Calculated properties

At the HSE06 level, phenacite-type germanium nitride shows a calculated Eg of 3.70 eV. According to HSE06+D3, Bi2Al4InSb3 [R3m, rhombohedral] has a calculated Eg of 1.11 eV. At the r2SCAN level, BeSiO3 [C222, orthorhombic] shows a calculated Eg of 6.55 eV. According to HSE06, Ba3YRuO6 [R-3c] has a calculated Eg of 1.91 eV. According to HSE06, Ti4TeO11 [P-1, triclinic] has a calculated Eg of 3.89 eV. According to HSE06, Zn3BeTe4 [P-43m] has a calculated Eg of 2.73 eV. At the r2SCAN level, FeMg4S5 [R-3m, rhombohedral] shows a calculated Eg of 0.85 eV. According to HSE06, Cd5Cu2Cs4S8 [Pban, orthorhombic] has a calculated Eg of 2.99 eV. According to HSEsol, Al4MgTe7 [P1, triclinic] has a calculated Eg of 2.34 eV. At the HSE06 level, In2WN4 [I-42d] shows a calculated Eg of 2.94 eV. According to DD-r2SCANH with spin-orbit coupling, matlockite-type lead fluorobromide has a calculated Eg of 3.89 eV. According to r2SCAN, Na13Sc2As3 [P-3m1] has a calculated Eg of 0.00 eV.